Computed values

At the PBEsol, on the structure from r2SCAN+U, of the electrons alone, at long wavelengths level, triclinic CuGd3O6 (P-1) shows an index of refraction (GGA-PBEsol) of 2.616 and a birefringence at the GGA-PBEsol level of 0.631.

According to PBEsol, on the structure from r2SCAN+U, of the electrons alone, at long wavelengths, CoGa2O4 (Fd-3m) has an index of refraction (GGA-PBEsol) of 2.340 and a birefringence at the GGA-PBEsol level of 0.000. Experiment gives it a refractive index of 1.999 (spinel, single crystal, at 600 nm, ellipsometry).